First-principles data

AsOYZn (R-3m, rhombohedral), (11-20) surface, 3.9 Å film; HISS; E_vac − E_CBM: 2.76 eV
Mo3S2Te6Ti (P3m1, trigonal), As at the Te position (site 1 of 6), 1 in 24; rVV10; substitutional energy: 0.52 eV
Bi4S2Sb2Se4Te3 (P-1, triclinic); PET-OMat-S+D3(BJ) (machine-learned potential); formation energy from the elements: -0.28 eV/atom
Cu2I4BrCl (Pm); rSCAN (remark: doubtful: it includes the strain energy of another functional's geometry); formation energy from the elements: -0.37 eV/atom
Pt2SnU2 (P4/mbm, tetragonal); SevenNet-0 (machine-learned potential); formation energy from the elements: -0.62 eV/atom
CaLa2Te3 (P-3m1); HSE06; density of states within about 0.4 eV of the Fermi energy: 0.368 states/eV per atom
ordered Ba0.5Sr0.5PbO2 (Cmmm, orthorhombic); PBEsol (remark: doubtful); electron effective mass m*: 0.12 m_0
Al6Cu3Mn (P3m1, trigonal), (11-20) surface, 4.1 Å film; r2SCAN; WF: 4.48 eV
Ge2Mn2Yb (I4/mmm, tetragonal), (100) surface, 7.8 Å film; mBEEF (remark: 4f moments left out); density of states within about 0.2 eV of the Fermi energy: 0.794 states/eV per atom; spin polarization P close to the Fermi level: -22.83 %; largest on-site spin moment: 3.502 μ_B
ordered Ga0.75Al0.25P0.625Sb0.375 (R3m, rhombohedral); PBEsol; Hill shear modulus: 39.01 GPa; Young's modulus (Voigt–Reuss–Hill average): 98.05 GPa; c11: 122.9 GPa; c12: 39.80 GPa; c13: 34.20 GPa
As2Ca2Ra (P-3m1, trigonal); LDA; electron effective mass m*: 0.56 m_0
Cl6InK4Tl (C2/m, monoclinic); PBEsol; relative permittivity εr (electronic contribution, averaged over directions): 3.163; mean long-wavelength refractive index: 1.779
FeNbGe2 (P4/nmm); PBEsol; density of states within about 0.4 eV of the Fermi energy: 0.629 states/eV per atom; spin polarization P close to the Fermi level: -28.97 %; largest on-site spin moment: 2.476 μ_B
GaMoO4F (P4/nmm), (001) surface, 8.0 Å film; PBEsol; surface energy σ: 0.24 J/m^2
AuLaPd2 (Pmma, orthorhombic), (001) surface, 13.7 Å film; HSE06; theoretical bandgap energy: 0.00 eV
Sc2Ga3AlN6 (Cmmm), (010) surface, 12.8 Å film; HSE06; mean nearest-neighbour distance: 2.062 Å; film thickness t from the outermost nuclear positions: 10.65 Å; smallest interatomic separation: 1.991 Å
Cd4SnS5 (I4/mmm); MACE-MPA-0 (machine-learned potential); c44: 23.96 GPa; ν_VRH: 0.318; polycrystalline P-wave velocity: 4.219 km s⁻¹; transverse wave speed cT in a polycrystalline solid: 2.178 km s⁻¹; Debye temperature (elastic): 260.6 K
C2CoLa (Cc, monoclinic), (010) surface, 5.4 Å film; AM05; ionization potential: 2.55 eV
OPRuY (P4/nmm, tetragonal), neutral Ru on the Y site, 32-atom cell, from the pure elements; HSE06 (remark: doubtful: it includes the strain energy of another functional's geometry); defect formation energy: 9.41 eV
Co5Cu2 (P3m1, trigonal); WC; density of states within about 0.4 eV of the Fermi energy: 0.880 states/eV per atom; spin polarization P close to the Fermi level: -47.11 %; largest on-site spin moment: 1.625 μ_B
CoMnV6 (P4/mmm, tetragonal), neutral Mn on the Co site, 32-atom cell; r2SCAN; density of states within about 0.4 eV of the Fermi energy: 0.885 states/eV per atom
YbP (Fm-3m); r2SCAN (remark: doubtful); density of states within about 0.4 eV of the Fermi energy: 4.861 states/eV per atom
Al4Co5W (P4/mmm, tetragonal), (101) surface, 10.9 Å film; PET-OMat-S (machine-learned potential); surface energy σ: 2.70 J/m^2
WO3 (P63/mcm), P substituting for O (next to 1 W), 1 in 18; rVV10; total magnetization of the cell: 1 μ_B; largest on-site spin moment: 0.318 μ_B